| compound | symmetry | system | method | mean atomic volume [Å³ per atom] |
|---|---|---|---|---|
| BaRh2GeAs | I4mm, #107 | biaxially strained by +1.5% in the (001) plane | vdW-DF2 | 24 |